DFT results

Calculations on a neutral Br monovacancy (V_{Br}) (6-fold site) in Na3Tl2Br5 (C2/m) (30-atom simulation cell) with DFT (PBEsol) yield a net spin magnetization integrated over the cell of 1 μB and a max. atomic spin moment ms of 0.118 μB. With r2SCAN meta-GGA, we obtain for a substitutional Ge impurity at the Pb site (Ge_{Pb}) (site 2 of 2) in AcFePb2O6 (R3) (1 of 6 replaced) a net spin magnetization integrated over the cell of 15 μB and a max. atomic spin moment ms of 4.083 μB.